an O vacancy in amorphous Ga-Zn oxide (Ga:Zn = 5:1), mean over O sites bonded to 3 Ga by r2SCAN meta-GGA (remark: a learned potential made the glass; not checked against measurements) => energy relative to the mean O site, charge state +2 0.02 eV
[Sn(NH3)4]2+ cation in aqueous media, distorted seesaw, singlet by ωB97M-V/SMD//B3LYP-D4 with no outer waters => lowest Wiberg bond order from Sn to ammonia 0.34, highest Wiberg bond order from Sn to ammonia 0.46